| compound | case | method | remark | ¹⁷O quadrupole coupling constant (C_Q) [MHz] |
|---|---|---|---|---|
| amorphous InGaZnO$_{4}$ | O atom (bonded to 2 In and 2 Zn; 3.58 Å from the defect) at interstitial H (charge +1; as a hydroxyl; nearest metals Ga at 2.3 Å, In at 2.7 Å, In at 2.8 Å, Ga at 2.8 Å and In at 3.0 Å) | HSE06 on r²SCAN geometries | such values missed their lab check; a learned potential made the glass | 1.99 |